First-principles data

Task: estimate the PBEsol on r²SCAN geometries result for dissolved Nb in RhSi (Pnma) (rich limits set by the pure elements or spontaneous vacancies, ignoring other compounds) (remark: the same calculation in r2SCAN missed its lab check; may not be converged with the cell's size; this route is in doubt).
Answer: equilibrium Ea for Rh-vacancy-assisted diffusion from the ground-state site, Rh-rich 6.39 eV and Si-rich equilibrium activation enthalpy of diffusion via V_Rh, with its most stable site as the zero of energy 3.53 eV

Q: What does DFT (r2SCAN) give for dissolved Y in RhAl (Pm-3m) (chemical potentials bounded by the elemental phases or spontaneous vacancy formation, competing compounds not considered) (remark: this method missed its lab check; may not be converged with the cell's size; this route is in doubt)?
A: The equilibrium Ea for Rh-vacancy-assisted diffusion from the ground-state site, Rh-rich is 9.58 eV and the Al-rich equilibrium activation enthalpy of diffusion via V_Rh, with its most stable site as the zero of energy is 4.23 eV.